Simulation summary

r2SCAN meta-GGA gives ScAlSiO5 (Pmma) a crystal density of 3.47 g/cm^3, an energy above the convex hull of competing phases of 177 meV per atom and an energy of cohesion of 6.53 eV/atom.
r²SCAN+U+rVV10 predicts that BiFe3O6 (P212121) has a maximum local magnetic moment of 3.97 μ_B, a μ0M of 0.00 T and an energy advantage of parallel spin alignment over the best alternative arrangement of -112.5 meV per magnetic atom.
r²SCAN+U gives Fe₃O₄ (ferrosoferric oxide) (#10) a μ0M of 0.00 T and an energy advantage of parallel spin alignment over the best alternative arrangement of -172 meV per magnetic atom. Experiment gives Fe3O4 (magnetite, Fd-3m) a saturation magnetisation of 0.63 T.
r2SCAN meta-GGA gives TiTa2O6(O2) (F222) a V/N of 12.0 Å^3/atom.
r²SCAN+rVV10 predicts that Y₂MgZrSe₆ (#13) (no spin) has a crystal density of 4.79 g/cm^3 and an energy of cohesion of 5.10 eV/atom.
r2SCAN meta-GGA gives a Nb₃Mn₂₀C₆(111) slab (#225) a surface energy of 1.64 J/m2.
r²SCAN+rVV10 predicts that LuMgTiH₇ (#12) has a V/N of 8.7 Å^3/atom.
r2SCAN meta-GGA gives Al2WN4 (P4122) a theoretical band gap of 0.75 eV.
r²SCAN+rVV10 predicts that MgScVS₄ (#8) has a maximum local magnetic moment of 1.72 μ_B and a μ0M of 0.17 T.
r2SCAN meta-GGA gives CsTi3Te3 (P63/m) a modulus of elasticity in shear of 11 GPa and a tensile modulus of 28 GPa.
HSE06 hybrid DFT gives Sr2IrO5 (P21/c) a theoretical minimum direct energy gap of 2.05 eV.
r²SCAN+rVV10 predicts that the (110) surface of AsF5 (I4/m) has a surface energy of 0.12 J/m2.
r2SCAN meta-GGA gives Ti₅Mn₂Pd₃ (#166) a formation energy of -0.31 eV/atom.
a learned potential, on a structure that the potential relaxed and DFT didn't predicts that Ti₆Cu₅Te (#35) has a mean atomic volume of the structure optimised with a machine-learned potential and not with DFT of 15.33 Å^3/atom, a MLFF formation energy E_form of the MLFF-optimised structure without DFT re-optimisation of -0.080 eV/atom and an energy relative to competing phases from a machine-learning potential, on a geometry optimized with the potential but not with DFT of 150 meV per atom.
r2SCAN meta-GGA gives Fe₆Ni₂N (#123) (remark: the magnetic order is undecided) a maximum local magnetic moment of 3.14 μ_B, a μ0M of 0.00 T, a magnitude of the spin polarisation P at the Fermi energy of 0.00 % and an energy advantage of parallel spin alignment over the best alternative arrangement of -1 meV per magnetic atom.
the learned potential PET-MAD, at its own relaxed structure and not DFT's gives NbBiSb (#12) a MLIP-relaxed volume of 24.30 Å^3/atom, a formation energy from a machine learning potential at its own optimized geometries of -0.118 eV/atom and a ΔE_MLIP vs. competing phases (all phases MLIP-relaxed) of 107 meV per atom.
r²SCAN+rVV10 gives Ta₇BiP (#12) a crystal density of 14.51 g/cm^3, an energy above the convex hull of competing phases of 112 meV per atom, an energy of cohesion of 7.36 eV/atom and a density of states at the Fermi energy of 0.62 per eV per atom.
r²SCAN+rVV10 predicts that BiCuInSe4 (P21/m) has a crystal density of 6.23 g/cm^3, an energy above the convex hull of competing phases of 95 meV per atom, an energy of cohesion of 3.24 eV/atom and a density of states at the Fermi energy of 0.49 per eV per atom.
r2SCAN meta-GGA predicts that TaMoCrC (#129) has a V/N of 12.8 Å^3/atom.
DD-r²SCANH with spin-orbit coupling predicts that GeSi₂O₆ (#5) has a theoretical band gap of 9.39 eV.
r2SCAN meta-GGA gives an YNb₂O₆(201) slab (#62) a surface energy of 1.04 J/m2.
r²SCAN+U+rVV10 predicts that Pb₂TiO₆ (#136) has a V/N of 12.7 Å^3/atom.
r2SCAN meta-GGA predicts that VPd₂Cu (#139) has a formation energy of -0.24 eV/atom.
r2SCAN meta-GGA predicts that Be2AlGe2N5 (P21) has a theoretical minimum direct energy gap of 4.17 eV.